First-principles data

r2SCAN+rVV10 gives a C atom (in C4F5; bonded to C and F, and to O of the surface) of reacted hexafluorobutadiene (split into C4F5 (on Mg and O) and F (on Mg)) on clean (100)-oriented MgO surface (coverage 0.71 × 10¹⁴ cm⁻²) (remark: other products may be lower) a carbon–carbon bond length of 1.37 angstrom, a length of the C–F bond of 1.37 angstrom, a d(C–O_surf) of 1.23 angstrom and a z − z(top heavy atom of the adsorbate-free surface) of 2.7 angstrom.